Within PBEsol, Ru2Pt (P-3m1) is found to have a Debye temperature from elastic constants of 456.3 K.